Computed values

When a pair made of a tungsten atom occupying a hafnium lattice site and an oxygen self-interstitial in monoclinic hafnium oxide (in its lowest form at each charge) is calculated with hybrid DFT (HSE06) (remark: the supercell may bias an open shell's anisotropy; not checked against measurements), the defect level E(0/-1) − Ev, hydrostatic strain with ΔV/V₀ = -1.5% is 3.336 eV, the defect level E(0/-1) − Ev, hydrostatic strain with ΔV/V₀ = +1.5% is 3.314 eV, the defect level E(0/-1) − Ev, (001) biaxial strain of -2% is 3.408 eV, the defect level E(0/-1) − Ev, (001) biaxial strain of +2% is 3.320 eV, the ε(0/-1) − E_VBM under [100] uniaxial stress at -1% strain is 3.346 eV and the ε(0/-1) − E_VBM under [100] uniaxial stress at +1% strain is 3.277 eV.